Computed values

According to r2SCAN, LiGdAuAl (space group F-43m) has a VB1–VB2 splitting in the spin channel of the VBM of 0.29 eV.